Computed values

DFT (r2SCAN) run on DyMg5CuAg3 in P4mm finished: crystal density = 5.76 g cm⁻³, energy relative to the most stable decomposition products = 49 meV/atom, N(E_F) = 0.34 per eV per atom
r²SCAN+rVV10 run on BaAuTeF in #129 finished: crystal density = 8.37 g cm⁻³, energy relative to the most stable decomposition products = 55 meV/atom, cohesive energy = 4.45 eV per atom
DFT (r2SCAN) run on Li₂P₂S₆ in #12 finished: crystal density = 2.10 g cm⁻³, energy relative to the most stable decomposition products = 16 meV/atom, cohesive energy = 3.44 eV per atom
r²SCAN+rVV10 run on Al₂TeS₄ in #12 finished: crystal density = 3.17 g cm⁻³, energy relative to the most stable decomposition products = 71 meV/atom, cohesive energy = 4.01 eV per atom
DFT (r2SCAN) run on NbNiGa in #63 finished: crystal density = 8.80 g cm⁻³, cohesive energy = 5.06 eV per atom, N(E_F) = 0.64 per eV per atom
r²SCAN+rVV10 run on BaBi₃ in #221 finished: crystal density = 9.52 g cm⁻³, energy relative to the most stable decomposition products = 47 meV/atom, cohesive energy = 3.03 eV per atom, N(E_F) = 0.51 per eV per atom
DFT (PBEsol) run on TaTc₂Ga in #225 finished: crystal density = 12.51 g cm⁻³, N(E_F) = 1.09 per eV per atom
DFT (r2SCAN) run on ScBeAlSi2 in P3m1 finished: crystal density = 2.65 g cm⁻³, energy relative to the most stable decomposition products = 130 meV/atom, cohesive energy = 4.41 eV per atom, N(E_F) = 0.18 per eV per atom